Computed values

Task: estimate the RPBE//r2SCAN+rVV10 result for the reaction Ga(CH3)3(g) → Ga(CH3)2* + CH3* (dissociative adsorption) at two bonded surface atoms (bare Si and bare Si) on otherwise H-terminated Si(110) (1.25 nm² cell) (remark: r2SCAN+rVV10 missed its lab check on barriers; the saddle may be that of another motion).
Answer: transition-state energy relative to the adsorbed state 0.09 eV, transition-state energy relative to the separated reactants 0.18 eV, reverse activation barrier with an intermediate as starting state 1.96 eV and energetic span of the reaction path (largest rise from any state to a later one) 0.18 eV